Calculated properties

With r²SCAN+rVV10, we obtain for an inhibitor layer of hexanethiol (bound by HexSH → C6H13S* + ½ H2) on bare ruthenium(0001) (1.57 nm² supercell) (remark: this method missed its lab check on layers' densities and losses) a reaction energy per additional molecule on increasing the coverage from 3.8 to 4.4 nm⁻² of -2.69 eV, a reaction energy per additional molecule on increasing the coverage from 4.4 to 5.1 nm⁻² of -1.97 eV, a reaction energy per additional molecule on increasing the coverage from 5.1 to 5.7 nm⁻² of -1.91 eV and a reaction energy per additional molecule on increasing the coverage from 5.7 to 6.3 nm⁻² of -0.06 eV.
With ωB97M-V//ωB97X-D3(BJ), we obtain for gaseous W(C2H4)(CO)5 (name: pentacarbonyl(ethylene)tungsten) (remark: the ion is at best metastable) a contribution of carbon 2p atomic orbitals to the molecular orbital holding the excess electron in the relaxed anion of 61 %, a contribution of oxygen 2p atomic orbitals to the molecular orbital holding the excess electron in the relaxed anion of 25 %, a contribution of carbon 2s atomic orbitals to the molecular orbital holding the excess electron in the relaxed anion of 6 %, a fraction of the relaxed anion's excess-electron orbital outside the occupied free-atom shells of 7 % and an rms radius of the added electron's orbital at the anion equilibrium geometry of 2.5 Å.
With hybrid DFT (HSE06), we obtain for a native Ge interstitial in zinc-blende SiGe (ordered phase of the alloy, minimum-energy defect configuration at each q) (remark: the same atoms are lower as another defect; not checked against measurements) a relaxation volume in charge state 0 of 17.8 Å3, a lowest (most negative or least positive) strain derivative of the formation energy among defect orientations, (001) biaxial tension, q = 0 of -154 meV/%, a maximum dE_f/dε over defect orientations for biaxial tensile strain in the (001) plane, charge state 0 of -107 meV/%, a dE_f/dε for uniaxial stress ∥ [110] (ε > 0 in tension, q = 0, min. over orientations) of -123 meV/% and a strain sensitivity of the defect formation energy under [110] uniaxial tensile stress, signed maximum over orientations (q = 0) of -24 meV/%.
With scalar-relativistic r²SCAN, we obtain for an isolated pair of neutral B and Sb atoms (lowest electronic state found, relative to the separate atoms) (remark: not checked against measurements) an interatomic potential at 0.125 Å of 11575.2 eV, an interatomic potential at 0.15 Å of 8438.4 eV, an interatomic potential at 0.2 Å of 4963.8 eV, an interatomic potential at 0.25 Å of 3117.0 eV, an interatomic potential at 0.3 Å of 2049.9 eV and an interatomic potential at 0.35 Å of 1412.6 eV.
Calculations on wurtzite AlN with Mg on 8.33% of the cation sites and Si on 8.33% of the cation sites ((0001) film at +1% biaxial strain, one quasi-random Al40Mg4Si4N48 cell, single domain) with r²SCAN+rVV10 (remark: this method missed its lab check) yield an effective piezoelectric coefficient d<sub>33</sub>,f of a clamped film along the film normal of 5.05 pm/V.
With PBE0-D3(BJ)//ωB97X-D3(BJ), we obtain for dissociative electron ionisation of an isolated SiHFI molecule giving neutral SiHF, I⁺ and 2 outgoing electrons (remark: not checked against measurements) a thermodynamic threshold (T = 0 K) of 12.51 eV.
Calculations on an S atom (bonded to H and C, and to Si of the surface) of intact adsorbed BuSH on Si(100)-p(2×2) (clean, buckled dimers) (adsorbate coverage of 0.85 per nm²) with HSE06 ΔSCF on r²SCAN+rVV10 geometries (remark: its lab check passed, but had no case like this) yield a S 2p3/2 core ionization energy (relative to the vacuum level of the surface with no adsorbate, calibrated using one experimental peak) of 169.45 eV.
With harmonic transition-state theory on r²SCAN+rVV10//rev-vdW-DF2, we obtain for the surface reaction hfac(ads) + H<sub>2</sub>O(ads) → Hhfac(ads) + OH(ads) on Cu(111) (Hhfac: hexafluoroacetylacetone (enol), hfac: hexafluoroacetylacetonate) (remark: the same calculation in rev-vdW-DF2 missed its lab check on barriers) a 300 °C reverse rate constant per site at unit coverages, log10(k/s⁻¹) of 12.9.
With r²SCAN ΔSCF on HSE06 geometries, we obtain for an O atom (bonded to 4 Al at 1.80 to 2.25 Å; 4.6 Å from the defect's centre; 1.3 Å into the amorphous Al2O3 from the interface) at an O vacancy (charge 0; 0.5 Å into the amorphous SiO2 from the interface) in a stack of amorphous Al2O3 on amorphous SiO2 (remark: atoms' shifts narrowly missed their lab check; one small model of the interface) an O 1s XPS peak shift toward higher binding energy from the average position inside the amorphous Al<sub>2</sub>O<sub>3</sub> before the defect is introduced of 0.00 eV.
With PBE0-D3(BJ), we obtain for the gas-phase reaction TiF3 → TiF2 + F a reaction enthalpy at 298 K of 601.4 kJ mol⁻¹ and an entropy of reaction at 298 K and 1 bar of 137 J/(mol K).
With hybrid DFT (HSE06), we obtain for a Cr-on-Ga substitution in InGaZnO<sub>4</sub> [P2/m, no. 10] (Ga and Zn ordered in rows, charge +1, spin 1, about Cs symmetry, nucleus: In with 6 O at 2.16 to 2.27 Å, 3.61 Å from the atom with the most spin) (remark: the isotropic part lacks core polarization) a smallest-magnitude principal value of the ¹¹⁵In hyperfine tensor of 12.8 MHz, an A(¹¹⁵In) principal value (second largest in magnitude) of 13.0 MHz and a ¹¹⁵In HFC tensor principal value of greatest magnitude of 16.7 MHz.
With HSE06 on r²SCAN geometries, we obtain for a Ga atom (neighbours O at 1.80, 1.84 and 1.87 Å; nearest metal Zn at 2.89 Å; 1.73 Å from the defect) with the most spin in its sphere at an O vacancy (charge +1; the missing O was bonded to 2 Ga and 1 Zn; nearest metals Ga at 1.7 Å, Zn at 1.9 Å, Zn at 2.5 Å, Ga at 3.2 Å and Zn at 3.6 Å) in amorphous GaZnO_x (Ga/Zn = 1/2) (remark: not checked against measurements; a learned potential made the glass; this method's Ga and In couplings were 30 to 70% too small in two measured radicals; the isotropic part lacks core polarization; this form is never the stable one in HSE06) an isotropic ⁶⁹Ga hyperfine interaction A<sub>iso</sub> of 1414 MHz, a principal value of A(⁶⁹Ga) with the smallest magnitude of 1346 MHz, an intermediate-magnitude ⁶⁹Ga A-tensor principal component of 1347 MHz and a principal value of A(⁶⁹Ga) with the largest magnitude of 1548 MHz.
With DD-PBE0, we obtain for F_O in amorphous In-Ga-Zn-O (In:Ga:Zn = 2:3:1) (oxygen position formerly bound to one gallium (1.83 Å) and two indium atoms (2.01, 2.33 Å)) (remark: a learned potential made the glass; not checked against measurements; one site in one model) an O-vacancy filling reaction energy vs. ½F<sub>2</sub> (q<sub>empty</sub> = 0, q<sub>filled</sub> = +1, E<sub>F</sub> at CBM, favorable below zero) of -2.88 eV and an O-vacancy filling reaction energy vs. ½F<sub>2</sub> (q<sub>empty</sub> = +2, q<sub>filled</sub> = +1, E<sub>F</sub> at CBM, favorable below zero) of -5.62 eV.
Calculations on the gas-phase ion-pair formation e⁻ + PH2(NEt2) → PH2⁻ + NEt2⁺ (rearranged) + e⁻ with CCSD(T)//ωB97X-D3(BJ) (remark: not checked against measurements) yield a thermodynamic threshold (T = 0 K) of 6.66 eV.
With harmonic transition-state theory on RPBE//rev-vdW-DF2, we obtain for the reaction Al(CH3)Cl2* → AlCl2* + CH3* on Al-terminated γ-TiAl(110) a log10 k<sub>fwd</sub> (s⁻¹) at 200 °C of 8.0, a log10 k<sub>fwd</sub> (s⁻¹) at 300 °C of 8.7, a log10 k<sub>fwd</sub> (s⁻¹) at 400 °C of 9.3, a 300 °C reverse rate constant per site at unit coverages, log10(k/s⁻¹) of 9.9 and a log10 of the reactive sticking coefficient at 300 °C of -0.6.
Calculations on subsurface interstitial N under the Al-terminated θ-CuAl2(001) surface (the most weakly bound atom of an adsorbed layer of 5.5 N atoms/nm² (4 per cell), with the others left on the surface, most stable site up to 2.15 Å deep) with rev-vdW-DF2 (remark: a whole plane shifted sideways, so it may depend on the slab's size) yield a maximum displacement of a substrate atom due to all N atoms in the supercell of 0.91 Å and an energy cost of the host-lattice distortion caused by all N atoms in the cell together of 1.93 eV.
Calculations on the gas-phase reaction In(SiH3)Cl2 → In(SiH3)Cl + Cl with PBE0-D3(BJ) yield a d<sub>reactant</sub>(In-Cl), leaving ligand of 2.328 Å, a total Wiberg-Mayer bond order to the leaving ligand of 0.90, a relaxed force constant of the dissociating bond of 201 N/m, a Bader charge of the leaving ligand in the reactant of -0.60 e and a D<sub>e</sub> (frozen fragment geometries) of 390 kJ mol⁻¹.
Calculations on individual Pd atom on a free-standing 1H-MoSe<sub>2</sub> membrane with a defect cut from its upper face by removing one Mo and three Se atoms bonded to it (activated state for permeation through the membrane) with r²SCAN+rVV10 yield a distortion energy of the sheet of 0.34 eV.
With r²SCAN+rVV10, we obtain for an m-Hf<sub>0.5</sub>Zr<sub>0.5</sub>O<sub>2</sub> (-111) slab in vacuum (P21/c, 5 cation layers) (Hf and Zr on alternate atomic planes, top and bottom surfaces each with 1 × (2 F in place of one O) per 44 Å² cell) (remark: not checked against measurements) a mean cation Bader charge Q<sub>B</sub> in cation layer 1 from the higher-vacuum-level side of 2.67 e, a mean cation Bader charge Q<sub>B</sub> in cation layer 2 from the higher-vacuum-level side of 2.67 e, a mean cation Bader charge Q<sub>B</sub> in cation layer 3 from the higher-vacuum-level side of 2.66 e, a mean cation Bader charge Q<sub>B</sub> in cation layer 4 from the higher-vacuum-level side of 2.67 e and a mean cation Bader charge Q<sub>B</sub> in cation layer 5 from the higher-vacuum-level side of 2.67 e.
Calculations on Cr on Si's site in beta-Si3N4 [P63/m] (charge -2, spin 2, about Cs symmetry, nucleus: Cr with 4 N at 1.94 to 2.00 Å, part of the defect and with the most spin) with r²SCAN on HSE06 geometries yield an integrated spin magnetization in the atom's Voronoi volume of 3.421 electrons.
Calculations on a Mg-on-Al substitution in zinc-blende AlAs [F-43m, no. 216] (q = -1, without phonon-carrier scattering) with PBEsol (partly with r²SCAN force constants) + T-matrix and Boltzmann transport (remark: the same calculation in r2SCAN missed its lab check on dopants that give free carriers; the defect's scattering is probably a little low) yield a κ<sub>L</sub> at 300 K with 1 × 10¹⁷ defects/cm³ of 70.5 W m⁻¹ K⁻¹, a phonon heat conductivity for 1 × 10¹⁸ defects per cubic centimetre at 300 K of 69.9 W m⁻¹ K⁻¹, a k<sub>L</sub> (300 K, defect conc. 1e19 cm⁻³) of 64.8 W m⁻¹ K⁻¹, a lattice thermal conductivity (LTC) with 1 × 10^20 defects/cm^3 at T = 300 K of 44.0 W m⁻¹ K⁻¹ and a lattice part of the thermal conductivity at 300 K with 1 × 10²¹ defects per cm³ of 18.9 W m⁻¹ K⁻¹.
With PBEsol on r²SCAN+rVV10 geometries, we obtain for a substrate-free HfO<sub>2</sub> film 8 cation layers thick, cut parallel to the (112) plane of the tetragonal P42/nmc crystal (1 O replaced with 1 NH per face per 36 Å² surface unit cell, indices based on a 3.6 × 3.6 × 5.2 Å unit cell) (remark: not checked against measurements; it may have no barrier to the lower form; sensitive to the arrangement of H; only metastable) an absolute vacuum-level difference between the two surfaces of 0.00 eV.
Calculations on a Zn atom (bonded to 4 O; 3.64 Å from the defect) at an O vacancy holding one H (charge -1; as H on metal; the missing O was bonded to 1 Ga and 2 Zn; nearest metals Zn at 1.6 Å, Zn at 1.7 Å, Zn at 2.1 Å, Zn at 2.2 Å and Zn at 3.3 Å) in amorphous In-Ga-Zn oxide (In:Ga:Zn = 1:1:4) with LAK on r²SCAN geometries (remark: such values missed their lab check; a learned potential made the glass; it may ionize in a larger cell; metals trap two of the electrons, and in HSE06 such forms are almost never as stable as charge +1; includes a lasting rearrangement of the glass) yield a ⁶⁷Zn NQCC (C_Q) of 20.1 MHz.
With PBEsol ΔSCF on HSE06 geometries, we obtain for a Hf atom (bonded to 6 O at 2.00 to 2.20 Å; 1.9 Å into the amorphous HfO2 from the interface at the Ga face (0001) of GaN) in a stack of HfO<sub>2</sub>-covered GaN(0001) (remark: atoms' shifts narrowly missed their lab check; one small model of the interface; the frozen core made Hf's shifts 21% too large in test molecules) a ΔE<sub>B</sub>(Hf 4f) referenced to the average line position inside the a-HfO<sub>2</sub> layer of -0.03 eV, an initial-state Hf 4f core-level shift with respect to the average line position inside the a-HfO<sub>2</sub> of -0.11 eV and a final-state term of ΔE<sub>B</sub>(Hf 4f) relative to the mean line inside the a-HfO<sub>2</sub> of 0.08 eV.